a mean-field microkinetic model on rev-vdW-DF2 (worse than guessing on published processes) run on rhodium thermal ALD on a Rh(111) substrate with [Rh(Cp)(cod)] as precursor and CH3CH2I and H2 as first and second co-reactants, doses: 10 Pa for 2 s then 100 Pa for 10 s then 100 Pa for 10 s, with 5 s purges, cod: 1,5-cyclooctadiene (remark: this model missed its lab check; the model has no sink for the precursor's carbon, so any that stays limits growth; no growth of Rh, with solid C favoured; that may be false, as this functional puts deposition too far uphill) finished: net per-cycle Rh growth at 200 °C = 0.092 atoms/nm²
a mean-field microkinetic model on optB88-vdW//rev-vdW-DF2 (worse than guessing on published processes) run on thermal ALD of RhSi on Si-terminated MnP-type RhSi(011) (axes b < a < c) from RhCp(CO)2, then SiH2I2, doses: 10 Pa for 2 s then 100 Pa for 10 s, with 5 s purges (remark: this model missed its lab check; the model has no sink for the precursor's carbon, so any that stays limits growth; some by-products' volatility is assumed; no growth of RhSi, with solid SiC favoured; that may be false, as this functional puts deposition too far uphill) finished: net per-cycle Rh growth at 200 °C = 0.00 atoms/nm², net per-cycle Si growth at 200 °C = 0.00 atoms/nm²